Simulation summary

Within r²SCAN, an In atom (bonded to 7 O at 2.08 to 2.61 Å) in InGaZnO4 in the amorphous state (defect-free quenched configuration #7) (remark: such values missed their lab check, which had only other elements; a learned potential made the glass) is found to have a quadrupole coupling constant C_Q of ¹¹⁵In of 269 MHz and an electric-field-gradient (EFG) asymmetry η of 0.59.
The reaction Hf(NMe2)4 → C8H23HfN4* + H* (by C-H scission; Hf(NMe2)4 = tetrakis(dimethylamido)hafnium) at a full inhibitor layer of pyridine (bound by pyridine → pyridine*; 2.5 per nm²) on bare Ru(0001) (1.57 nm² cell) was studied in r2SCAN+rVV10 (remark: an unconfirmed saddle; the inhibitors move aside, over an unknown barrier), where its d(C–H) of the reacting pair at the TS equals 1.58 angstrom, its d(H–Ru) of the reacting pair at the TS equals 1.86 angstrom and its d(C–Ru) of the reacting pair at the TS equals 3.02 angstrom.
Rh(acac)(CO)2 adsorbed on Rh(111) precovered with 5.7 NH per nm² (1.57 nm² cell, acac: acetylacetonate) was studied in RPBE//rev-vdW-DF2 (remark: the same calculation in rev-vdW-DF2 missed its lab check on clean surfaces), where its adsorbate binding energy (negative = attractive) equals -0.19 eV and its weakening of adsorption relative to the clean surface (positive if weaker) equals 0.48 eV.
Within RPBE, off-center substitutional Cl at the Ti site in Al2Ti [Cmmm] (axes labelled so that a is shorter than b) (remark: not checked against measurements) is found to have a ΔE_f relative to the most stable Cl site (Al-rich limit set by E_f = 0 for a native defect) of 0.00 eV, a ΔE_f relative to the most stable Cl site (Ti-rich limit set by E_f = 0 for a native defect) of 0.52 eV and a defect formation energy relative to the lowest-energy Cl site, with chemical potentials halfway between their extremes of 0.00 eV.
Within r2SCAN with HSE06 band edges, Cl on O's site in hexagonal La2O3 [P-3m1] (on the 1a site with 6 La + 6 O neighbours at a mean 2.94 Å) (remark: a further charge may be stable; this method missed its lab check) is found to have a lowest stable charge state q of 0.00 e.
Al(C2H5)2Cl(ads) on NiAl(110) with Al/Ni termination was studied in optB88-vdW//rev-vdW-DF2 (remark: the same calculation in rev-vdW-DF2 missed its lab check on binding energies), where its Gibbs free energy change on adsorption (harmonic) at 200 °C and 10 Pa equals -0.07 eV, its Gibbs free energy change on adsorption (harmonic) at 300 °C and 10 Pa equals 0.20 eV and its Gibbs free energy change on adsorption (harmonic) at 400 °C and 10 Pa equals 0.47 eV.
Within PBE0-D3(BJ)//ωB97X-D3(BJ), gaseous PtH (name: platinum monohydride) (remark: not checked against measurements) is found to have a vertical IE of 9.36 eV.
Within HSE06, a H_i center in hafnon (HfSiO4) (charge 0, spin 1/2, about C2 symmetry, nucleus: H with 2 Si at 1.91 Å and 4 O at 1.92 to 2.04 Å, part of the defect and with the most spin) (remark: this charge is never the stable one) is found to have an isotropic ¹H HFCC a_iso of 1236 MHz, a ¹H anisotropic hyperfine constant b (A∥ = a + 2b) of -6.01 MHz, a net spin within the atom's Voronoi cell of 0.594 electrons, a s-projected spin magnetization within the atom's PAW sphere of 0.322 electrons and a spin-up minus spin-down p occupation in the atom's PAW sphere of 0.002 electrons.